Computed values

## β-Si3N4(0001) with 6.0 OH and 6.0 NH per nm², carrying the product of O-H* + Ru(acac)2(CO)2 → O-Ru(acac)(CO)2* + Hacac, reaction Ru(acac)(CO)2* + H2 → RuH(CO)2* + Hacac, 1.50 nm² cell, gas at 10 Pa
transition-state theory on HSE06-D3(BJ)//r2SCAN+rVV10 results
remark: not checked against measurements; the precursor's own reaction is doubtful; the slab has a lower form
Arrhenius activation energy of the reaction from the adsorbed state at 250 °C: 0.71 eV
log10 of the surface reaction rate constant relative to the adsorbed state, k in s⁻¹, T = 250 °C: 5.9
lg(k_rev/s⁻¹), T = 250 °C: 2.6
Arrhenius-form activation energy for release of the gaseous product from the surface at 250 °C: 1.06 eV
log10(k_des/s⁻¹) of the gaseous product at 250 °C: 7.7
log10 of the fraction of impinging molecules that react at 250 °C: -5.9

## amorphous SiO2 with 4.1×10¹⁴ OH/cm², reaction O-H* + Ru(EtCp)2 → O-Ru(EtCp)* + EtCpH (Ru(EtCp)2 = bis(ethylcyclopentadienyl)ruthenium) at a full inhibitor layer of (tert-butyl)(dimethylamino)dimethylsilane (bound by SiMe2(tBu)(NMe2) + H* → SiC6H15* + C2H7N; 2.1 per nm²), at a gas pressure of 10 Pa, in a 1.45 nm² simulation cell
transition-state theory on HSE06-D3(BJ)//r2SCAN+rVV10 results
remark: not checked against measurements; an unconfirmed saddle; one patch of a glass that a learned potential made; the slab has a lower form; with estimated vibrations
Arrhenius activation energy of the reaction from the adsorbed state at 250 °C: 2.73 eV
log10 of the surface reaction rate constant relative to the adsorbed state, k in s⁻¹, T = 250 °C: -15.2
lg(k_rev/s⁻¹), T = 250 °C: 13.0
log10 of the fraction of impinging molecules that react at 250 °C: -26.0

## amorphous WO3 with 4.1 OH per nm² (a model of tungsten's native oxide), carrying the product of O-H* + MoO2Br2 → O-MoO2Br* + HBr, reaction MoO2Br* + H2 → MoHOBr(OH)*, 1.46 nm² cell, gas at 10 Pa
transition-state theory on ωB97M-V//r2SCAN+rVV10 results
remark: not checked against measurements; one patch of a glass that a learned potential made; the product can fall back, so it assumes a further step that takes 1 s; with estimated vibrations
log10 of the net rate per site in s⁻¹ at 150 °C, for this reaction in the absence of competing ones: -14.9
log10 of the net rate per site in s⁻¹ at 250 °C, for this reaction in the absence of competing ones: -13.0
log10 of the net rate per site in s⁻¹ at 350 °C, for this reaction in the absence of competing ones: -12.8
log10 of the net rate per site in s⁻¹ at 450 °C, for this reaction in the absence of competing ones: -12.6

## amorphous HfO2 with 6.7×10¹⁴ OH/cm², reaction O-H* + HfCl4 → O-HfCl3* + HCl at a full inhibitor layer of benzoic acid (bound by PhCOOH + OH* → C7H5O2* + H2O; 5.0 per nm²), at a gas pressure of 10 Pa, in a 1.19 nm² simulation cell
transition-state theory on r2SCAN+rVV10 results
remark: not checked against measurements; from a constrained structure, not a true saddle; one patch of a glass that a learned potential made; with estimated vibrations
log10(ν / s⁻¹) of the reaction out of the adsorbed state at 250 °C: 11.4
log10 of the surface reaction rate constant relative to the adsorbed state, k in s⁻¹, T = 250 °C: -25.1

## wurtzite CoO(0001) with 5.7 bridging OH per nm² (a model of cobalt's native oxide), carrying the product of Ru(dmbd)(CO)3 → Ru(dmbd)(CO)2* + CO, H2 adsorbed, A = 1.40 nm² per cell
r2SCAN+rVV10 results
adsorption-induced dipole moment per cell, positive if its positive end points away from the surface: 0.00 e Å
ZPVE contribution to the adsorption energy: 0.06 eV
harmonic adsorption entropy at 250 °C and 1 bar: -78 J/(mol K)

## amorphous TiO2 with 4.1 OH sites per square nanometer on which Ru(PhEt)(Et-chd) has chemisorbed by Ru-O bond formation and H transfer from surface O-H to the Et-chd ligand, reaction Ru(PhEt)(Et-chd·H)* + H2 → RuH(PhEt)(Et-chd·H)* + H* (with that H on an atom that held the fragment), at a gas pressure of 10 Pa, in a 1.46 nm² simulation cell
transition-state theory on optB88-vdW//r2SCAN+rVV10 results
remark: not checked against measurements; a lower path may exist; one patch of a glass that a learned potential made; the precursor's own reaction is doubtful; with estimated vibrations
Arrhenius activation energy of the reaction from the adsorbed state at 250 °C: 1.25 eV
log10 of the forward turnover frequency in s⁻¹ at 250 °C, neglecting the reverse reaction: -7.5

## bare TiC(100) surface, reaction Ru(tmm)(CO)3 → C7H5O3Ru* + H* (by C-H scission; Ru(tmm)(CO)3 = tricarbonyl(trimethylenemethane)ruthenium), A = 1.21 nm² per cell
optB88-vdW//r2SCAN+rVV10 results
remark: not checked against measurements
energy of the adsorbed products relative to the separated reactants, with surface annealing: -0.11 eV

## clean W(110) surface, reaction HfCp(NMe2)3 → Hf(C5H5)(NMe2)2* + NMe2* (HfCp(NMe2)3 = (cyclopentadienyl)tris(dimethylamido)hafnium) at a full inhibitor layer of (dimethylamino)dimethyl(octyl)silane (bound by SiMe2(nOct)(NMe2) → SiC11H26N* + CH3*; 1.3 per nm²), A = 1.48 nm² per cell
r2SCAN+rVV10 results
remark: not checked against measurements; an unconfirmed saddle; the inhibitors move aside, over an unknown barrier
saddle-point energy relative to the isolated reactants: 0.92 eV
ETS − EIS, with the adsorbed state as initial state (IS): 1.87 eV
transition-state energy difference between the inhibited and uninhibited surfaces (inhibited − uninhibited, each at its best site): 3.89 eV

## hydroxylated monoclinic ZrO2(-111), with 4.5 bridging OH per nm², carrying the product of Ru(chd)(CO)3 → Ru(chd)(CO)2* + CO, reaction Ru(chd)(CO)2* + H2 → RuH(CO)2(chd·H)*, A = 1.33 nm² per cell
r2SCAN+rVV10 results
remark: not checked against measurements; other bonds change too; the reference surface relaxed to a lower form; the saddle may be that of another motion
saddle-point energy relative to the isolated reactants: 0.74 eV

## hydroxylated rutile SnO2(110) with terminal and bridging OH at 4.7 and 4.7 per nm² respectively, reaction C3H9OSi* + H* → C3H10OSi at a full inhibitor layer of (dimethylamino)trimethylsilane (bound by SiMe3(NMe2) + H* → SiC3H9* + C2H7N; 2.3 per nm²), A = 1.29 nm² per cell
ωB97M-V//r2SCAN+rVV10 results
remark: r2SCAN+rVV10 missed its lab check on layers' densities and losses; sensitive to the slab's thickness
ΔE_rxn (adsorbed products): 0.37 eV
energy change of reaction, with the gaseous product released from the surface: 2.59 eV
desorption energy of the gaseous by-product: 2.22 eV

## clean Ru(0001) surface, H2O adsorbed on a full inhibitor layer of trimethylamine (bound by NMe3 → C3H8N* + ½ H2; 3.2 per nm²), at a gas pressure of 10 Pa, in a 1.57 nm² simulation cell
transition-state theory on optB88-vdW//r2SCAN+rVV10 results
remark: r2SCAN+rVV10 missed its lab check on layers' densities and losses; includes a rearrangement of the surface
log10 of the equilibrium fractional coverage of the molecular (non-dissociated) precursor state at 250 °C, ignoring its reactions: -5.8

## bare Cu(111), reaction Hf(NMe2)4 → Hf(NMe2)3* + NMe2* (Hf(NMe2)4 = tetrakis(dimethylamido)hafnium) at a full inhibitor layer of butanoic acid (bound by nPrCOOH → C4H7O2* + ½ H2; 6.1 per nm²), 1.48 nm² cell
r2SCAN+rVV10 results
remark: not checked against measurements; a lower path may exist; a structure isn't fully relaxed; from a constrained structure, not a true saddle; the inhibitors move aside, over an unknown barrier
saddle-point energy relative to the isolated reactants: 5.50 eV
ETS − EIS, with the adsorbed state as initial state (IS): 6.11 eV

## bare TiN(100) surface, bis(ethylcyclopentadienyl)ruthenium adsorbed on a full inhibitor layer of iodoethane (bound by EtI → C2H5* + I*; 1.7 per nm²), A = 1.78 nm² per cell
r2SCAN+rVV10 results
remark: not checked against measurements
non-dissociative adsorption energy (negative if bound): -1.62 eV

## bare NiSi(010), in the setting Pnma, whose b is the shortest axis, MoO2Cl2 adsorbed on a full inhibitor layer of butanethiol (bound by BuSH → C4H9S* + H*; 4.4 per nm²), less one molecule per cell,, 1.13 nm² cell, gas at 10 Pa
transition-state theory on optB88-vdW//r2SCAN+rVV10 results
remark: not checked against measurements; it binds more strongly between the inhibitors; the reference layer relaxed to a lower form; the slab has a lower form; with estimated vibrations
log10 of the equilibrium fractional coverage of the molecular (non-dissociated) precursor state at 400 °C, ignoring its reactions: -7.8

## amorphous Al2O3 with 7.2×10¹⁴ OH/cm², reaction C7H5O2* + H* → PhCOOH at a full inhibitor layer of benzoic acid (bound by PhCOOH + OH* → C7H5O2* + H2O; 4.5 per nm²), A = 1.11 nm² per cell
rev-vdW-DF2//r2SCAN+rVV10 results
remark: r2SCAN+rVV10 missed its lab check on layers' densities and losses; one patch of a glass that a learned potential made; the slab has a lower form
ΔE_rxn (adsorbed products): 1.02 eV
energy change of reaction, with the gaseous product released from the surface: 1.37 eV
desorption energy of the gaseous by-product: 0.34 eV

## Si(100)(2×1) saturated with one NH2/H pair per dimer (all NH2 on one side of the row), reaction Mo(CO)6 → Mo(CO)5* + CO, A = 1.18 nm² per cell
r2SCAN+rVV10 results
remark: this method missed its lab check on barriers
ETS − EIS, with the adsorbed state as initial state (IS): 1.35 eV
saddle-point energy relative to the isolated reactants: 0.86 eV